wurtzite AlN with Zn replacing Al at the 180° domain wall on (213̄0), an IDB* broken by a kink at every 2.5 cells, which steps forward by shifting these kinks along, carrying one defect of charge -1 on every 82 Å² of wall by r2SCAN+rVV10 (remark: not checked against measurements; uncorrected for its images' field, which can attract the wall) -> activation energy of the single wall step that crosses the defect, taken in the easier direction 0.927 eV, energy barrier for the DW to step through the point defect, hard direction of motion 0.934 eV, overall DW propagation barrier across the defect site (easier direction) 1.167 eV, ΔE_barrier for the DW to pass the defect, overall, harder direction 1.195 eV
amorphous GaZnO_x (Ga/Zn = 1/2), Zn atom (bonded to 4 O and 1 H; to 4 O without the defect; 1.72 Å from the defect) at interstitial H (charge -1; as H on metal; nearest metals Zn at 1.7 Å, Zn at 1.7 Å, Zn at 2.6 Å, Ga at 2.6 Å and Zn at 3.4 Å) by r2SCAN meta-GGA (remark: not checked against measurements; a learned potential made the glass; usually not the lowest form at this charge; without the cell's charged background, about 0.2 eV higher per unit of positive charge; with the core hole its sign may differ) -> initial-state Zn 1s core-level binding energy shift relative to the Zn average in the defect-free film 0.13 eV, initial-state Zn 1s core-level binding energy shift relative to the same atom in the defect-free structure -0.16 eV